[LAK ΔSCF on r2SCAN geometries] InGaZnO4 with an amorphous structure, pristine, quenched model 2 (remark: such values missed their lab check; a learned potential made the glass): change in the mean O 1s − In 3d binding energy difference relative to crystalline In2O3 = -0.01 eV, average O 1s − Ga 2p core-level binding energy difference minus that of crystalline β-Ga2O3 = -0.43 eV, change in the mean O 1s − Zn 2p binding energy difference relative to crystalline ZnO = -0.51 eV